Compound & Symmetry & Method & Formation energy [eV per atom] \\
\hline
orthorhombic MnTi$_{2}$O$_{6}$ & Pbcn, #60 & r2SCAN+U & -2.79 \\